Simulation summary

Compound; System; Functional; Effective coordination number of Hf; Mean bond length of Hf [Å]; Effective coordination number of O; Mean bond length of O [Å]
antipolar Pbca phase of HfO2; coherent with the (101) plane of the polar phase at +1% biaxial strain, in its own most stable orientation; r2SCAN+rVV10; 6.9; 2.142; 3.5; 2.140